DFT results

We ran BLYP on the Co$_2$CrSi (110) surface (Fm$\bar{3}$m, no. 225) (4.0 Å thick layer) and found that its WF is 3.98 eV.
When GeSiW (Cm, no. 8) is calculated with LAK, the DOS within ~0.4 eV of E$_F$ is 0.130 states/eV per atom.
We ran DFT (PBE) on a (0001)-oriented slab of Co$_2$Fe (t$_{film}$ ≈ 12 Å, surface ∥ parent {111}_cubic, outermost Co → Pt) and found that its net magnetic moment μ is 1.54 Bohr magnetons per atom.
We ran DFT (PBEsol) on the C$_2$SiTi (11$\bar{2}$0) surface (P3m1, no. 156) (9.7 Å thick layer) and found that its average nearest-neighbor distance is 1.879 Å, its height difference between the highest and lowest nuclei in the film is 8.448 Å and its smallest interatomic separation is 1.792 Å.
When the Cu$_\text{Hg}$ defect (next to 4 Br) in BrHgI (P$\bar{4}$m2, no. 115) (on 1 of 8 sublattice sites) is calculated with PBE+D3(BJ) (remark: doubtful: the moment doesn't fit the electron count, so bands are partly filled on this k-mesh), the total magnetization of the cell is 0.765 Bohr magnetons and the largest local magnetic moment (spin contribution) is 0.274 Bohr magnetons.
We ran r2SCAN meta-GGA on a neutral Li interstitial in α-B (R-3m) (48-atom cell) and found that its largest host-atom relaxation distance is 0.073 Å.
We ran r2SCAN meta-GGA on a neutral Ca interstitial in CaI2 (Pnnm) (24-atom cell) and found that its largest host-atom relaxation distance is 0.118 Å.
We ran r2SCAN+rVV10 on Ag substituting for Na in K2NaAlF6 (Fm-3m) (1 in 4) (remark: doubtful: it includes the strain energy of another functional's geometry) and found that its energy of substitution is 4.64 eV.
We ran rSCAN on the CuPt-ordered Ga$_{0.5}$Al$_{0.5}$As (11$\bar{2}$0) surface (10.0 Å thick layer) (remark: doubtful: it includes the strain energy of another functional's geometry) and found that its surface energy per unit area is 0.79 J/m2.
When LiCd (Fd-3m) is calculated with PET-OMAD-S (machine-learned potential), the E$_f$ is -0.28 eV per atom.
When Be$_3$O$_4$Zn (Amm2, no. 38) is calculated with MACE-MPA-0 (machine-learned potential), the G$_H$ is 72.37 GPa and the Hill-averaged Young's modulus is 188.3 GPa.
We ran BLYP on the rock salt calcium selenide (001) surface (14.9 Å thick layer) and found that its valence band maximum below the vacuum level is 4.58 eV.
We ran DFT (PBEsol) on the (100) surface of Ni2GaSb (Pmn21) (7.3 Å film) and found that its average nearest-neighbor distance is 2.406 Å, its height difference between the highest and lowest nuclei in the film is 6.592 Å and its smallest interatomic separation is 2.367 Å.
We ran DFT (PBE) on the (11-20) surface of InGaAsSb (P3m1) (6.5 Å film) and found that its calculated E$_{gap}$ is 0.48 eV.
We ran SCAN on the AgCuGa$_2$O$_4$ (11$\bar{2}$0) surface (P$\bar{6}$m2, no. 187) (7.5 Å thick layer) and found that its valence band maximum below the vacuum level is 4.77 eV.
When the (100) surface of Pb5Se3Te2 (C2/m) (6.5 Å film) is calculated with PW91, the valence band maximum below the vacuum level is 4.61 eV.
When AlInGa2Sb2As2 (Pm) is calculated with DFT (PBEsol), the excess enthalpy over a mechanical mixture of Pm AlInGa$_2$Sb$_4$ and Pm AlInGa$_2$As$_4$ is 23.06 meV per atom.
We ran PET-OMat-S (machine-learned potential) on ordered YbSe$_{0.75}$S$_{0.25}$ (Pm$\bar{3}$m, no. 221) and found that its G$_H$ is 29.34 GPa, its Hill-averaged Young's modulus is 79.26 GPa, its highest zone-center phonon frequency of the computed cell is 220.0 1/cm, its excess enthalpy over a mechanical mixture of Fm$\bar{3}$m YbSe and Fm$\bar{3}$m YbS is 19.92 meV per atom, its Poisson's ratio from the Hill-averaged bulk and shear moduli is 0.351 and its isotropic aggregate V$_P$ is 3.739 km s⁻¹.
When the Cu$_5$Ni (100) surface (C2/m, no. 12) (6.1 Å thick layer) is calculated with MEAM (force field), the surface energy per unit area is 1.21 J/m2.
We ran DFT (PBE) on ordered Hf$_{0.75}$Ti$_{0.25}$ (Imm2, no. 44) and found that its average distance between Ti and its 12 nearest neighbours is 3.104 Å.
When the neutral V$_\text{K}$ defect in AsKSn (P6$_3$mc, no. 186) (supercell of 24 atoms) is calculated with r2SCAN meta-GGA, the average outward breathing displacement of the defect's nearest neighbours is -0.001 Å and the largest host-atom relaxation distance is 0.057 Å.
When the CoMnNi$_2$ (110) surface (Pmmm, no. 47) (6.2 Å thick layer) is calculated with DFT (PBE) (remark: doubtful), the surface energy per unit area is 1.92 J/m2.
We ran DFT-LDA on the Pb$_2$SSe$_2$Sn (11$\bar{2}$0) surface (P3m1, no. 156) (4.3 Å thick layer) (remark: doubtful: it includes the strain energy of another functional's geometry) and found that its surface energy per unit area is 0.32 J/m2.
When the CoNiSi$_2$ (010) surface (Pmc2$_1$, no. 26) (17.3 Å thick layer) is calculated with DFT-LDA, the DOS within ~0.2 eV of E$_F$ is 0.415 states/eV per atom.
We ran DFT (PBEsol) on the Sn$_\text{In}$ defect in chalcopyrite copper indium diselenide (on 1 of 8 sublattice sites) and found that its cell length a is 5.783 Å, its unit-cell edge length c is 11.63 Å, its doped-site bond distance d$_{avg}$, averaged over the 4 nearest neighbours is 2.716 Å and its volume change per atom is 0.535 %.
We ran rev-vdW-DF2 on Mn substituting for Fe in FeOCl (P2/c) (1 in 12) and found that its energy of substitution is -1.09 eV.
We ran DFT (PBEsol) on Pb substituting for Al (site 2 of 2) in GaAlN2 (P3m1) (1 in 8) and found that its cell length a is 3.185 Å, its unit-cell edge length c is 10.36 Å, its doped-site bond distance d$_{avg}$, averaged over the 4 nearest neighbours is 2.215 Å and its volume change per atom is 4.258 %.
When the InNi$_4$Sb (11$\bar{2}$0) surface (P$\bar{6}$m2, no. 187) (6.3 Å thick layer) is calculated with DFT-LDA, the average nearest-neighbor distance is 2.487 Å, the height difference between the highest and lowest nuclei in the film is 4.808 Å and the smallest interatomic separation is 2.439 Å.
We ran PW91 on the Au$_\text{Zn}$ defect in zinc gallate (I4$_1$/amd, no. 141) (on 1 of 4 sublattice sites) and found that its calculated maximum gap around the Fermi energy is 0.774 eV and its calculated energy gap between occupied and unoccupied states is 0.000 eV.
We ran DFT (PBEsol) on a (010) film of Fe2Co (about 8 Å thick ({110} on the underlying cubic axes)) and found that its WF is 5.02 eV.
When a (100) film of Mn2As (about 7 Å thick, with Fe for the outermost Mn) is calculated with DFT (PBE), the calculated E$_{gap}$ is 0.00 eV.
When the neutral Ni$_\text{Se}$ defect in KNi$_2$Se$_2$ (I4/mmm, no. 139) (supercell of 25 atoms) is calculated with DFT (PBEsol), the average outward breathing displacement of the defect's nearest neighbours is -0.338 Å and the largest host-atom relaxation distance is 0.580 Å.